DFT results

Q: What does DFT-r2SCAN give for an excess hydrogen atom in a-Ru₇₀Ta₃₀ (in one cell, at the highest saddle of the easiest endless path, with nearby atoms Ru 1.70, Ru 1.76, Ta 1.98 Å away) (remark: a learned potential made the glass)?
A: The ν_imag of H, frozen host, lowest of three modes is 549 cm⁻¹, the vibrational wavenumber of H in the frozen host (intermediate of three modes) is 1246 cm⁻¹ and the highest of the three normal-mode frequencies of hydrogen in a rigid host is 1706 cm⁻¹.